First-principles data

Q: What does transition-state theory on optB88-vdW//r2SCAN+rVV10 give for the reaction [C6H6N]* + TaCl5 → Cl* + [C6H6N]TaCl4* at a full inhibitor layer of aniline (bound by aniline → C6H6N* + ½ H2; 2.7 per nm²) on W (110), bare (1.48 nm² cell, gas at 10 Pa) (remark: not checked against measurements; an unconfirmed saddle; with estimated vibrations)?
A: The Arrhenius activation energy at 400 °C, relative to the adsorbed state is 0.32 eV, the decadic logarithm of the rate coefficient in s⁻¹ for reaction out of the adsorbed state at 400 °C is 10.8, the log k_b (base 10, backward reaction, s⁻¹) at 400 °C is 11.2 and the log10(forward TOF / s⁻¹) at 400 °C, without the back reaction is 4.0.